Cr3B4 [Immm, #71], start: r²SCAN / G0W0@r²SCAN / lifetime of electrons at 2 eV by G0W0 2.9 fs / inelastic mean free path of electrons at 2 eV by G0W0 1.0 nm / lifetime of holes at 2 eV by G0W0 4.3 fs / inelastic mean free path of holes at 2 eV by G0W0 1.6 nm / inelastic mean free path of electrons at 5 eV by G0W0 0.5 nm
La4ZrN4 [R-3m, #166] / G0W0@r²SCAN / lifetime of electrons at 2 eV by G0W0 4.8 fs / inelastic mean free path of electrons at 2 eV by G0W0 0.8 nm / inelastic mean free path of electrons at 5 eV by G0W0 0.3 nm